Simulation summary

r2SCAN+rVV10 on rescaled PBEsol geometries gives the Al impurity on the (111) surface of cobalt (space group Fm-3m) (unreconstructed, with the B step (close-packed, with a triangular microfacet), on the vicinal (332) surface with terraces 11.3 Å wide, one Al per 7.3 Å of step, with Al in place of a top-layer Co atom at the step's foot) a magnetic moment on the Al atom of 0.1 μ_B.